DFT (r2SCAN) run on La2Ru3Si (R-3m) finished: permittivity at 633 nm (ε1) = -6.0, permittivity at 633 nm (ε2) = 24
DFT (r2SCAN) run on YNi2RuB (P4/mmm) finished: permittivity at 633 nm (ε1) = 5.5, permittivity at 633 nm (ε2) = 30
DFT (r2SCAN) run on hexagonal Sr2PdAl3 (P63/mmc) finished: permittivity at 633 nm (ε1) = -1.4, permittivity at 633 nm (ε2) = 16
DFT (r2SCAN) run on ScZr2Ag (Pmma) finished: permittivity at 633 nm (ε1) = -2.9, permittivity at 633 nm (ε2) = 24
DFT (r2SCAN) run on rhombohedral Mg3RhZn8 (R3m) finished: permittivity at 633 nm (ε1) = -8.9, permittivity at 633 nm (ε2) = 40
DFT (r2SCAN) run on tetragonal Mg4Pd15Te (P4/mmm) finished: permittivity at 633 nm (ε1) = -5.1, permittivity at 633 nm (ε2) = 20
DFT (r2SCAN) run on orthorhombic Mg5AgIn2 (Imm2) finished: permittivity at 633 nm (ε1) = -32, permittivity at 633 nm (ε2) = 19
DFT (r2SCAN) run on orthorhombic Ti4InBi (Cmmm) finished: permittivity at 633 nm (ε1) = 2.5, permittivity at 633 nm (ε2) = 22
DFT (r2SCAN) run on orthorhombic Co2PdP (Cmcm) finished: permittivity at 633 nm (ε1) = -1.8, permittivity at 633 nm (ε2) = 22
DFT (r2SCAN) run on tetragonal Ti8ON4 (P-4m2) finished: permittivity at 633 nm (ε1) = -4.8, permittivity at 633 nm (ε2) = 18
DFT (r2SCAN) run on Nb2GaSb3 (P-4m2) finished: permittivity at 633 nm (ε1) = 18, permittivity at 633 nm (ε2) = 18
DFT (r2SCAN) run on tetragonal Nb9Ni4Si (I4/mcm) finished: permittivity at 633 nm (ε1) = -5.3, permittivity at 633 nm (ε2) = 31
DFT (r2SCAN) run on orthorhombic BaNi2Ga2 (Fddd) finished: permittivity at 633 nm (ε1) = -4.5, permittivity at 633 nm (ε2) = 9.0
DFT (r2SCAN) run on orthorhombic SrSi (strontium monosilicide) (Cmcm) finished: permittivity at 633 nm (ε1) = 10, permittivity at 633 nm (ε2) = 8.2
DFT (r2SCAN) run on monoclinic Ca2AuGe (P21/m) finished: permittivity at 633 nm (ε1) = -2.5, permittivity at 633 nm (ε2) = 17
r²SCAN+rVV10 run on TaBS (R-3m) finished: permittivity at 633 nm (ε1) = 9.0, permittivity at 633 nm (ε2) = 9.2
r²SCAN+rVV10 run on orthorhombic YSb2 (Pnma) finished: permittivity at 633 nm (ε1) = 11, permittivity at 633 nm (ε2) = 21
DFT (r2SCAN) run on tetragonal YSc3Zn4 (P4/mmm) finished: permittivity at 633 nm (ε1) = 0.88, permittivity at 633 nm (ε2) = 18
DFT (r2SCAN) run on hexagonal Nb2Ni3Al (P63/mmc) finished: permittivity at 633 nm (ε1) = -0.88, permittivity at 633 nm (ε2) = 30
DFT (r2SCAN) run on Ti3AgC (Cmcm) finished: permittivity at 633 nm (ε1) = -0.97, permittivity at 633 nm (ε2) = 16
DFT (r2SCAN) run on tetragonal MgPt5Ag2 (I4/mmm) finished: permittivity at 633 nm (ε1) = -12, permittivity at 633 nm (ε2) = 26
DFT (r2SCAN) run on orthorhombic HfFeIr (Imma) finished: permittivity at 633 nm (ε1) = 3.1, permittivity at 633 nm (ε2) = 29
DFT (r2SCAN) run on rhombohedral Ca4Zn2Ga (R-3m) finished: permittivity at 633 nm (ε1) = -8.5, permittivity at 633 nm (ε2) = 7.5
DFT (r2SCAN) run on cubic MgInGa4 (F-43m) finished: permittivity at 633 nm (ε1) = -48, permittivity at 633 nm (ε2) = 19
DFT (r2SCAN) run on hexagonal YMn4B (P6/mmm) finished: permittivity at 633 nm (ε1) = 1.2, permittivity at 633 nm (ε2) = 19
DFT (r2SCAN) run on monoclinic Ba3Zn2In2 (C2/m) finished: permittivity at 633 nm (ε1) = -4.7, permittivity at 633 nm (ε2) = 8.5
DFT (r2SCAN) run on tetragonal CaIrSn3 (I4mm) finished: permittivity at 633 nm (ε1) = -0.16, permittivity at 633 nm (ε2) = 18
DFT (r2SCAN) run on tetragonal Au14ZnSn (P4/mmm) finished: permittivity at 633 nm (ε1) = -12, permittivity at 633 nm (ε2) = 7.1
DFT (r2SCAN) run on trigonal Zr4CSb2N (P-3m1) finished: permittivity at 633 nm (ε1) = -1.8, permittivity at 633 nm (ε2) = 17
DFT (r2SCAN) run on IrAgGa4 (Cmmm) finished: permittivity at 633 nm (ε1) = -3.3, permittivity at 633 nm (ε2) = 19
DFT (r2SCAN) run on monoclinic Y4SiAsSe2 (P2/m) finished: permittivity at 633 nm (ε1) = 6.3, permittivity at 633 nm (ε2) = 8.1
DFT (r2SCAN) run on rhombohedral Ca3TiTa3N8 (R-3m) finished: permittivity at 633 nm (ε1) = 8.1, permittivity at 633 nm (ε2) = 0.64